DFT results

According to DFT-PBEsol, elemental iron (space group I4/mmm) (biaxially strained by -1.5% in the (001) plane, cell otherwise fixed) has a magnetic moment of 0.00 μB per atom. Measurements on Fe (bct, I4/mmm) find a saturation moment per atom of 2.2 μB (40 K, 0.8 nm film on MgO(001), Au capped, polarised neutron reflection).
At the GFN1-xTB (tight binding) level, Mo2 S5 Se3 W2 (space group Pm) (-2.4% strain applied along the [100] axis) (remark: doubtful) shows a hole mass (harmonic mean over directions) of 1.052 m_e.
At the PBE+D3 level, a 2D slab of zinc selenogallate shows a mean in-plane Young's modulus of the sheet of 85.65 N/m.
At the MACE-MPA-0 (machine-learned potential) level, Fe3 N1 Rh1 (space group Pm-3m) ((111) plane strained biaxially by +1.6%) shows a volume of 11.7 Å³ per atom.
According to MACE-MPA-0 (machine-learned potential), Co1 Rh7 Ru6 (space group P3m1) has a lowest optical phonon at the zone centre (negative if imaginary) of 34.14 cm⁻¹.
At the PET-MAD-S 1.6 (machine-learned potential) level, C1 N4 Si2 (space group Aea2) ((001) plane strained biaxially by -1.2%) shows a volume of 12.9 Å³ per atom.
According to DFT (LDA), Cl6 Cu1 Dy1 Tl2 (space group Fm-3m) has a magnetic moment of 0.50 μB per atom.
At the revPBE+D3(BJ) level, hexagonal trilithium phosphide ((0001) plane strained biaxially by +3%) shows a lowest optical phonon at the zone centre (negative if imaginary) of 130.5 cm⁻¹.
According to GFN1-xTB (tight binding), S1 Se1 Zr1 (space group C2/m) (uniaxial [010] strain of +1.5%, laterally clamped) (remark: doubtful: it relaxed to a cell whose proportions differ from the given one's by over 8%) has a lowest optical phonon at the zone centre (negative if imaginary) of 50.09 cm⁻¹.
According to DFT (LDA), Bi1 Ge1 Sb1 Te4 (space group R3m) has a lowest optical phonon at the zone centre (negative if imaginary) of 41.83 cm⁻¹.
According to PET-MAD-S 1.6 (machine-learned potential), HfSi5N8 (space group I-4) has a shear modulus (Hill average) of 93.68 GPa, a Young's modulus (Hill average) of 248.6 GPa, an elastic constant C11 of 311.2 GPa, an elastic constant C12 of 245.3 GPa, an elastic constant C13 of 189.9 GPa and an elastic constant C33 of 294.9 GPa.
According to DFT-PBE, aluminium antimonide (space group Fm-3m) (at the lattice parameters of InSb) has a density of states within about 0.2 eV of the Fermi level of 0.729 states/eV per atom and a mean Fermi velocity of 8.181 10⁵ m/s.